* trigonal Cs3RbK2Sb2 (P3m1): PBEsol+D3(BJ) (remark: doubtful: it includes the strain energy of another functional's geometry) E_form -0.43 eV/atom
* tetragonal ScZnBi (I4/mmm): PET-MAD-S 1.6 (machine-learned potential) E_form -0.41 eV/atom
* hexagonal RbTiBr3 (P63/mmc): r²SCAN (remark: doubtful: it relaxed to a cell whose proportions differ from the given one's by over 8%) E_form -1.74 eV/atom
* LuAu2 (P6/mmm): r²SCAN E_form -0.77 eV/atom
* IrAgZnGa (F-43m): GGA-PBEsol E_form -0.14 eV/atom
* triclinic CsHg (P-1): MACE-MPA-0 (machine-learned potential) E_form -0.24 eV/atom
* rhombohedral IrCo3Pt (R3m): SevenNet-l3i5 (machine-learned potential) E_form 0.00 eV/atom
* orthorhombic Co2Ni2SnSi (Pmc21): GGA-PBEsol E_form -0.27 eV/atom